HSE06 predicts that CaAg2Se2 (I4/mmm) has a mass density of 6.101 g/cm3, an average nearest-neighbor distance of 2.880 Å, a length of lattice vector a of 3.980 Å, a length of lattice vector c of 14.22 Å and an average of the 8 shortest interatomic distances from the Ca site of 3.237 Å.

r2SCAN gives LuSc5N6 (P-3m1) a mass density of 5.726 g/cm3, an average nearest-neighbor distance of 2.265 Å, a length of lattice vector a of 3.210 Å, a length of lattice vector c of 15.72 Å and an average of the 6 shortest interatomic distances from the Lu site of 2.316 Å.

r2SCAN predicts that ScCu4ZnAl2 (P4/mmm) has a mass density of 6.284 g/cm3, an average nearest-neighbor distance of 2.587 Å and an average of the 12 shortest interatomic distances from the Sc site of 2.779 Å.

r2SCAN predicts that In4AuSbAs4 (Imm2) has a mass density of 6.219 g/cm3, an average nearest-neighbor distance of 2.607 Å, a length of lattice vector a of 4.304 Å, a lattice constant b of 22.16 Å, a length of lattice vector c of 6.033 Å and an average distance from Sb to its 4 nearest neighbors of 2.768 Å.